First-principles data

Compound  System  Method  Remark  Result
amorphous In-Zn oxide (In:Zn = 1:1)  O atom (neighbours Zn at 1.95 Å (which has 4 O), Zn at 1.95 Å (4 O), In at 2.08 Å (6 O), In at 2.53 Å (5 O); 2.95 Å from the defect) at an O vacancy holding one H (charge -1; as H on metal; the missing O was bonded to 1 In and 2 Zn; nearest metals Zn at 1.7 Å, Zn at 1.9 Å, In at 2.1 Å, Zn at 3.3 Å and Zn at 3.5 Å)  HSE06 on r2SCAN geometries  such values missed their lab check; a learned potential made the glass; it may ionize in a larger cell; metals trap two of the electrons, and in HSE06 such forms are almost never as stable as charge +1  ¹⁷O quadrupole coupling C_Q (eQV_zz/h) 2.63 MHz; quadrupolar asymmetry parameter η<sub>Q</sub> 0.64
amorphous ternary oxide containing indium and gallium in a mole ratio of 2 to 1  O atom (bonded to 2 In and 1 Ga; 3.58 Å from the defect) at an O vacancy (charge 0; the missing O was bonded to 3 In and 1 Ga; nearest metals In at 2.0 Å, In at 2.1 Å, In at 2.1 Å, Ga at 2.3 Å and Ga at 4.0 Å)  HSE06 on r2SCAN geometries  such values missed their lab check; a learned potential made the glass; it may ionize in a larger cell  ¹⁷O quadrupole coupling C_Q (eQV_zz/h) 4.85 MHz